DFT results

Crystal & Symmetry & Case & Theory & Remark & Result & observed \\
\hline
CrMo$_5$N$_8$Zr$_2$ & P2/m & +1.2% (001) biaxial strain & PBEsol & - & DOS near E$_F$ (about ±0.4 eV) 0.467 states/eV per atom; strain energy E$_s$ 5.618 meV per atom; avg. in-plane stress (+ = tension) 7.462 GPa & - \\
Au$_2$BrO$_3$ & R$\bar{3}$m & - & WC & doubtful & DOS near E$_F$ (about ±0.4 eV) 0.793 states/eV per atom & - \\
MoO$_4$W & P2$_1$/c & using the WVO$_4$ cell parameters & LAK & - & DOS near E$_F$ (about ±0.4 eV) 0.451 states/eV per atom; spin polarization ratio near the Fermi energy 12.72 %; maximum local spin moment 0.377 Bohr magnetons & - \\
C$_5$Ge$_4$Si$_5$ & Cm & -2.4% axial strain in the [100] direction & PBE & - & DOS near E$_F$ (about ±0.4 eV) 0.154 states/eV per atom & - \\
Hf$_3$Si$_8$Ta & C222 & - & PBEsol & - & DOS near E$_F$ (about ±0.4 eV) 0.244 states/eV per atom & - \\
S$_2$W & Pa$\bar{3}$ & - & vdW-DF-cx & - & DOS near E$_F$ (about ±0.4 eV) 1.014 states/eV per atom; G$_H$ 60.25 GPa; E$_{VRH}$ 160.9 GPa; total energy with respect to the R3m structure 643.2 meV per atom; ν$_{VRH}$ 0.336; isotropic aggregate V$_P$ 5.487 km/s & S2W (P63/mmc): Young's modulus 302.4 GPa (monolayer) \\
CoIr$_2$RuSi$_8$ & P2/m & -1.5% axial strain in the [010] direction & vdW-DF-cx & - & DOS near E$_F$ (about ±0.4 eV) 0.429 states/eV per atom & - \\
AsB$_2$N & Pm & under +3% shear between [001] and [010] & AM05 & - & DOS near E$_F$ (about ±0.4 eV) 0.122 states/eV per atom & - \\
Co8SiGe3 & P-6m2 & - & PBE & doubtful: the average over energy may be far from the value at the Fermi level itself, and can even change the other way & DOS near E$_F$ (about ±0.4 eV) 1.209 states/eV per atom & - \\
AlN$_2$P & P3m1 & - & LDA & - & DOS near E$_F$ (about ±0.4 eV) 0.249 states/eV per atom & - \\
covellite CuS & P6$_3$/mmc & +3.6% axial strain along [0001] at fixed cross-section & revPBE & - & DOS near E$_F$ (about ±0.4 eV) 0.350 states/eV per atom; strain energy E$_s$ 9.587 meV per atom; stress along the uniaxial loading direction (positive for tension) 4.430 GPa & - \\
C$_2$SiTa & P3m1 & P3m1 atomic arrangement with 38% mixed pairs & PBE & doubtful: the average over energy may be far from the value at the Fermi level itself, and can even change the other way & DOS near E$_F$ (about ±0.4 eV) 0.324 states/eV per atom & - \\